DFT results

Compound, Symmetry, Case, Method, Mean density of states in a window of roughly ±0.4 eV centred on EF [states/eV per atom]
CuInHfO4 (copper indium hafnium oxide), Pmc21, "hafnium-site lanthanum (LaHf), 1 out of 4", DFT-r2SCAN, 0.172
Mg2Cu3Ge (magnesium copper germanide), R-3m, "germanium-site arsenic (AsGe), 1 out of 4", DFT-PBEsol, 0.270